First-principles data

Crystal  Symmetry  Theory  Result
SnIn4Mg4  Cm  r2SCAN meta-GGA  electronic DOS in a window of about ±0.2 eV centered on the Fermi energy 0.389 states/eV per atom
PbSnPd4Sc4  P4/mbm  r2SCAN meta-GGA  electronic DOS in a window of about ±0.4 eV centered on the Fermi energy 0.480 states/eV per atom; ΔE vs. P4/m order 1.922 meV atom⁻¹
VLaS4  I41/a  PET-OMAD-S (machine-learned potential)  mean atomic volume 22.9 A^3/atom
Pt7W  I4/mmm  GFN1-xTB (tight binding)  mean atomic volume 17.2 A^3/atom